According to DFT (r2SCAN), Re5CN in P-6m2 has an atomic volume of 12 Å^3/atom. At the r2SCAN+rVV10 level, TiWN₄H₂ in Pm, monoclinic shows a ρ of 6.06 g/cm³, an energy relative to the most stable decomposition products of 203 meV per atom and an E_coh per atom of 5.33 eV atom⁻¹. At the hybrid DFT (HSE06) level, AcAsS in Pnma, orthorhombic shows a calculated smallest direct gap of 1.02 eV and a calculated band-gap energy (incl. SOC) of 0.98 eV. According to hybrid DFT (HSE06), Li₃CuHgZnSnSiS₈ in P2, monoclinic has a calculated energy gap of 2.5 eV. At the hybrid DFT (HSE06) level, scheelite SrWO4 in I41/a shows a calculated smallest direct gap of 6.07 eV. According to r2SCAN+rVV10, La₃Cu₃Sb₄ in I4̄3d, cubic has a ρ of 7.61 g/cm³, an energy relative to the most stable decomposition products of -16 meV per atom and an E_coh per atom of 4.57 eV atom⁻¹. According to r2SCAN+rVV10, K₂La₃Co₈Ge₈ in I4/mmm, tetragonal has an E_form of -0.4 eV atom⁻¹. At the DFT (r2SCAN) level, SrCa₂O₃ in P3̄m1, trigonal shows a shear modulus G of 72 GPa and an elastic modulus (E) of 176 GPa. According to DFT (r2SCAN), the (110) surface of chalcopyrite ZnSiP2 in I-42d has an ionisation energy of 5.8 eV. At the DFT (r2SCAN) level, Mn2Co2CuSb2 in P-4m2 (remark: the magnetic order is undecided) shows a net spin moment of 0.0 Bohr magnetons per atom. At the HSE06+D3 level, a neutral S vacancy in TlBi₄In₆GaS₁₈ in Pm, monoclinic (S-rich limit) shows a defect formation energy of 0.5 eV. In experiments on ZrO2 (phase not stated), the density is 6.1 g/cm³ (ceramic, hot isostatically pressed) and the cohesive energy is 7.573 eV per atom (heats of formation). At the DFT (r2SCAN) level, rutile-type ZrO2 in P42/mnm shows a ρ of 5.30 g/cm³, an energy relative to the most stable decomposition products of 62 meV per atom and an E_coh per atom of 7.47 eV atom⁻¹. At the DFT (r2SCAN) level, VFe₃B₄ in Pmmn, orthorhombic shows an atomic volume of 8 Å^3/atom. At the r2SCANh level, antiperovskite Ca₃SnO shows an E_form of -1.8 eV atom⁻¹. According to HSEsol, HfNTe in C2/c, monoclinic has a net spin moment of 0.0 Bohr magnetons per atom. At the DFT (r2SCAN) level, the (100) surface of MnAl in P-1 shows a vacuum work function of 4.2 eV. According to MS2, Y₂NiZn in Amm2, orthorhombic has an atomic volume of 21 Å^3/atom. According to DFT (r2SCAN), Ba₇Sr₁₆MgFe₁₆N₃₂ in Pm, monoclinic has a ρ of 4.60 g/cm³, an energy relative to the most stable decomposition products of 44 meV per atom and an E_coh per atom of 4.44 eV atom⁻¹. According to DFT (r2SCAN), a neutral Bi vacancy in Bi4Ge3O12 in I-43d has a change in total supercell magnetisation on introducing a vacancy of 1 μB. According to band alignment in G0W0 (on r2SCAN's bands), a (021)-oriented surface of RbTaNb₂O₈ in Cmmm, orthorhombic (remark: the crystal distorts in a learned potential) has a G0W0 ionization potential of the most stable surface of 7.04 eV and an electron affinity χ at the G_0W_0 level of 3.98 eV. At the DFT (r2SCAN) level, NiCuZn₂ in I4/mmm, tetragonal shows a ρ of 8.76 g/cm³, an E_coh per atom of 3.04 eV atom⁻¹ and a DOS(E_F) of 0.396 per eV per atom. According to DFT (r2SCAN), a (100)-oriented surface of Cu₂₄Al₇Te in Pm3̄m, cubic has a surface energy σ of 1.4 J m⁻². According to r2SCAN+rVV10, Rb₂CuAl₄Si₂ in I4/mmm, tetragonal has an average surface energy of the equilibrium crystal shape of 0.27 J m⁻², a percentage area of the main crystallographic form in the equilibrium habit of 77 %, a degree of flatness of the equilibrium particle shape of 5.95, an elongation of the equilibrium crystal shape of 1, a particle sphericity from the Wulff construction of 0.56 and an E_form (5 nm NP) of -0.058 eV atom⁻¹. According to derived from HSE06, and from the study of doping limits (r2SCAN+rVV10, against HSE06's band edges), Na₄W₅S₂₀ in P1, triclinic has a width of the Fermi-level window between the doping limits of 0.58 eV.